Simulation summary

1. tetragonal HgCdTe2 (001) [zincblende (100)] deposited on cubic CdTe (100): r2SCAN+rVV10 with dielectric-dependent hybrid r2SCAN band edges (remark: not checked against measurements) valence band lineup (film measured from the substrate) 0.32 eV, conduction band lineup (film measured from the substrate) -0.80 eV